Calculated properties

Formula  Space group  Case  Theory  Remark  Result
kilchoanite (Ca₃O₇Si₂)  -  p-type conduction  HSE06 with spin–orbit coupling  The holes are so heavy that they may hop rather than move in bands, which the calculation assumes  highest power factor over relaxation time (300 K) 5.5 ×10¹⁰ W/(m K² s)
CrNp₂S₆Tl₂  C2/m  -  r2SCAN+rVV10  -  band centre from the valence band top (filled shells, Tl 6s) -5.05 eV; band centre from the valence band top (filled shells, Cr 3d) -2.79 eV; band centre from the valence band top (filled shells, Np 5f) -1.00 eV; band centre from the valence band top (filled shells, S 3p) -3.16 eV
epsilon-InSe  P-6m2  p-type conduction  r2SCAN with spin–orbit coupling  The undoped crystal's own electrons and holes change the coefficient by 10 μV/K or more up to 10¹⁸ per cm³ at 900 K, and the second set's often at heavier doping and lower temperature too. Those values hang on the gap, and on giving electrons and holes the same relaxation time. r2SCAN usually makes a gap too narrow. HSE06 gives these bands a gap of 1.13 eV  Seebeck coefficient at 300 K (doping 1e+21 per cm³) 24 μV/K
Au₂Pd₅V  Pbam  -  DFT-r2SCAN  -  field gradient's asymmetry (V) 0.17; field gradient Vzz (Au) -6.70 ×10²¹ V/m²; field gradient's asymmetry (Au) 0.09
AgScSrTe₃  P2₁/m  -  r2SCAN with spin–orbit coupling  The undoped crystal's own electrons and holes change the coefficient by 10 μV/K or more up to 10¹⁸ per cm³ at 600 K and up to 10¹⁹ at 900 K, and the second set's often at heavier doping and lower temperature too. Those values hang on the gap, and on giving electrons and holes the same relaxation time. r2SCAN usually makes a gap too narrow. HSE06 gives these bands a gap of 0.81 eV  undoped Seebeck coefficient (300 K) 83 μV/K; undoped Seebeck coefficient (600 K) 9 μV/K; undoped Seebeck coefficient (900 K) -7 μV/K
Ba2WO3F4  Cc  interstitial W  r2SCAN with HSE06 band edges  further charges may be stable  transition level above valence band (+6/+5) 2.00 eV; transition level below conduction band (+6/+5) 3.30 eV; transition level above valence band (+5/+4) 3.00 eV; transition level below conduction band (+5/+4) 2.30 eV; transition level above valence band (+4/+3) 3.32 eV; transition level below conduction band (+4/+3) 1.97 eV
Ca3Ir(CN)3  P63/m  -  DFT-r2SCAN  -  hole polaron mass 5.5 m_e
Cu₂P₇  C2/m  CB electrons  r2SCAN with spin–orbit coupling  The undoped crystal's own electrons and holes change the coefficient by 10 μV/K or more up to 10¹⁹ per cm³ at 900 K, and the second set's often at heavier doping and lower temperature too. Those values hang on the gap, and on giving electrons and holes the same relaxation time. r2SCAN usually makes a gap too narrow  Seebeck coefficient at 300 K (doping 1e+21 per cm³) -40 μV/K
KNa2HgF8  P2/m  -  r2SCAN shifted to the HSE06 gap  -  calculated onset above band gap 0.01 eV; onset of direct absorption at 10 per μm 2.68 eV; direct absorption at 589 nm 0.00 per μm; efficiency of an ideal solar cell 0.5 μm thick by direct absorption 4.2 %
Cl₆Cs₂HgPd  I4/mmm  -  r2SCAN+rVV10  -  quadrupole coupling size (Hg) 442 MHz; highest NQR line (Hg) 221 MHz
ZrO₂(001) (P4₂/nmc)/PbTe(100) (Fm-3m) heterointerface  -  -  r2SCAN+rVV10 with HSE06 band edges  this method missed its lab check  conduction offset (film less substrate) 1.66 eV
Mn(SO4)2  P-1  -  DFT-HSE06  -  sizes of the largest moments within atomic spheres (Mn) 2.64 μB
CrFe₇  I4/mmm  -  r2SCAN with spin–orbit coupling  -  orbital moments (spins along c, Cr) -0.018 μB
AuCu₄Ga₃Y₂  P-4m2  -  DFT-r2SCAN  -  field gradient Vzz (Au) -10.5 ×10²¹ V/m²; field gradient's asymmetry (Au) 0.00; quadrupole coupling size (Au) 138 MHz; highest NQR line (Au) 69.2 MHz
F₈HgLaNa₂  P-1  -  r2SCAN shifted to the HSE06 gap  -  onset of direct absorption at 10 per μm 3.18 eV
BBaF₁₀P  P-62m  CB electrons  r2SCAN with spin–orbit coupling  -  Seebeck coefficient at 600 K (doping 1e+21 per cm³) -21 μV/K
a-(Bi₂O₃)₀.₄₅(La₂O₃)₀.₂₁₇(HfO₂)₀.₃₃₃  -  -  r2SCAN+U with HSE06's shift  a learned potential made the glass  calculated Tauc gap 3.290 eV; refractive index at 633 nm 2.230
MnRu₂Ta  Fm-3m  -  r2SCAN with spin–orbit coupling  -  orbital moments (spins along [1 1 −1], Mn) 0.026 μB; orbital moments (spins along [1 1 −1], Ru) 0.010 μB; orbital moments (spins along [1 −1 0], Mn) 0.030 μB; orbital moments (spins along [1 −1 0], Ru) 0.007 μB
OZn  P6₃mc  -  DFT-r2SCAN  -  rms displacement at 298 K (Zn, c) 0.089 Å; rms displacement at 298 K (Zn, perpendicular to c) 0.087 Å; rms displacement at 298 K (O, c) 0.086 Å; rms displacement at 298 K (O, perpendicular to c) 0.084 Å
FeTaTe3  P21/m  neutral Ta vacancy, Ta-rich  r2SCAN+rVV10  -  unrelaxed formation energy 3.12 eV
TaV₄Zr  F-43m  -  DFT-r2SCAN  -  shear modulus 21.0 GPa; Young's modulus 60.5 GPa; universal anisotropy index 0.23
CrGa₂Ti₅  P-4m2  -  r2SCAN with spin–orbit coupling  -  magnetic anisotropy constant 0.055 MJ/m³; magnetic anisotropy energy 0.043 meV per magnetic atom
Au₅Mn₂Pd₅  C2/m  -  r2SCAN with spin–orbit coupling  -  orbital moments (spins along [1 0 0.13], Mn) 0.007 μB; orbital moments (spins along b, Mn) 0.014 μB
BLa  Cmcm  -  r2SCAN+rVV10  -  states at Fermi level 0.70 per eV per atom; unenhanced Sommerfeld coefficient 3.30 mJ/(mol K²)
K₃PuO₄(OH)₂·2H₂O  P2₁/c  at 300 K  DFT-r2SCAN  -  lattice thermal conductivity 1.0 W/(m K); isotopically pure lattice thermal conductivity 1.0 W/(m K); heat capacity weighted anharmonic linewidth percent of frequency 4.6
Fm-3m HgF2(110) on I4/mmm Bi2O2Se(103)  -  -  r2SCAN+rVV10 with HSE06 band edges  -  conduction offset (film less substrate) -0.48 eV
Ag₆F₁₂Os  R-3  189Os Mössbauer spectrum  DFT-r2SCAN  -  quadrupole coupling (Os) 3.17 mm/s; field gradient Vzz (Os) 4.46 ×10²¹ V/m²; field gradient's asymmetry (Os) 0.00
Ag₂Hg₂O₁₂Te₃  P2₁/c  -  DFT-r2SCAN  -  field gradient Vzz (Hg) -50.3 ×10²¹ V/m²; field gradient's asymmetry (Hg) 0.43; quadrupole coupling size (Hg) 471 MHz; highest NQR line (Hg) 242 MHz
C16H10AuN6NaS6  P21/c  -  r2SCAN+rVV10  -  quadrupole coupling size (Au) 272 MHz; highest NQR line (Au) 145 MHz
CCr₆N₂  P-31m  -  r2SCAN with spin–orbit coupling  -  orbital moments (spins along [0.18 0 1], Cr) -0.008 μB; orbital moments (spins along [120], Cr) -0.011 μB
amorphous Sc2O3 on GaN  -  -  DFT-r2SCAN  a learned potential made the glass  insulator density 3.718 g/cm³; insulator's optical permittivity 4.258
AuBaTe₃Y  Cmcm  197Au Mössbauer spectrum  r2SCAN+rVV10  -  quadrupole splitting (Au) 0.55 mm/s; field gradient Vzz (Au) 4.64 ×10²¹ V/m²; field gradient's asymmetry (Au) 0.88